Computed values

| Formula | System | Method | Result |
|---|---|---|---|
| hydrogen-terminated Si(001)-2×1 surface with SB steps in the rebonded configuration | reaction SiH4(g) + H* → SiH3* + H2(g) (exchange with a surface group; the molecule's Si atom gives one of its own H atoms to the leaving group, and takes the surface's) at a surface Si atom that is rebonded to a step, periodic surface cell, 4.73 nm² | r²SCAN+rVV10 | zero-point correction to the activation barrier (from the adsorbed state) -0.11 eV; zero-point correction to the transition-state energy (relative to the separated reactants) -0.08 eV; zero-point correction to the adsorption energy before reaction 0.03 eV; zero-point correction to the reaction energy (from the separated reactants to the separated products) -0.10 eV |
| α-cristobalite SiO2(101) with 4.9 single silanols per nm² | reaction O-Hf(NEt2)3* → O-HfH(NEt2)2* + EtN=CHMe (β-hydride elimination; following O-H* + Hf(NEt2)4 → O-Hf(NEt2)3* + HNEt2; the grafted Hf is bonded to one O and one OH of the surface), 1.63 nm² cell | r²SCAN+rVV10 | zero-point correction to the activation barrier -0.15 eV |